When C31H19N3 (space group Cc) is calculated with HSE06+D3(BJ), the mean electron mass is 5.58 m_e.
When PbSiTeO₆ (space group P-6c2) is calculated with DFT (r2SCAN), the mean electron mass is 0.47 m_e.